formula & case & theory & remark & result \\
\hline
amorphous In-Ga-Zn oxide (In:Ga:Zn = 5:1:3) & O atom (bonded to 3 In and 1 Zn; 3.01 Å from the defect) at interstitial H (charge +1; as a hydroxyl; nearest metals Zn at 2.6 Å, In at 2.8 Å, Zn at 2.8 Å, In at 2.9 Å and Ga at 3.0 Å) & HSE06 on r2SCAN geometries & such values missed their lab check; a learned potential made the glass; includes a lasting rearrangement of the glass & ¹⁷O C_Q 3.43 MHz \\
a-InGaZnO$_{4}$ model prepared by cooling at 3 K/ps & O atom (bonded to 1 In and 3 Zn; 2.84 Å from the defect) at interstitial H (charge -1; as a hydroxyl; nearest metals Ga at 2.4 Å, Zn at 2.5 Å, Zn at 2.6 Å, In at 2.7 Å and In at 2.8 Å) & r2SCAN & such values missed their lab check; a learned potential made the glass; metals trap two of the electrons, and in HSE06 such forms are almost never as stable as charge +1; includes a lasting rearrangement of the glass & ¹⁷O C_Q 1.07 MHz; EFG asymmetry parameter η 0.85 \\
amorphous mixed oxide of indium, gallium and zinc in the atomic proportions 1:1:4 & O atom (bonded to 1 Ga and 3 Zn; 3.34 Å from the defect) at interstitial H (charge -1; as a hydroxyl; nearest metals Ga at 2.4 Å, Zn at 2.5 Å, Zn at 2.6 Å, Ga at 2.8 Å and Ga at 3.0 Å) & r2SCAN & such values missed their lab check; a learned potential made the glass; it may ionize in a larger cell; metals trap two of the electrons, and in HSE06 such forms are almost never as stable as charge +1 & ¹⁷O C_Q -3.98 MHz; EFG asymmetry parameter η 0.58 \\
a-In-Zn-O (cation ratio In:Zn = 1:1) & O atom (bonded to 3 In and 1 Zn at 1.90 to 2.38 Å), quenched structure 1, no defects & r2SCAN with semicore states & such values missed their lab check; a learned potential made the glass & ¹⁷O C_Q 2.36 MHz \\
Ga$_{2}$O$_{3}$ in the amorphous state & O atom (bonded to 3 Ga; 3.62 Å from the defect) at interstitial H (charge -1; as a hydroxyl; nearest metals Ga at 2.4 Å, Ga at 2.5 Å, Ga at 2.5 Å, Ga at 2.6 Å and Ga at 2.9 Å) & r2SCAN & such values missed their lab check; a learned potential made the glass; metals trap two of the electrons, and in HSE06 such forms are almost never as stable as charge +1 & ¹⁷O C_Q 5.97 MHz; EFG asymmetry parameter η 0.22 \\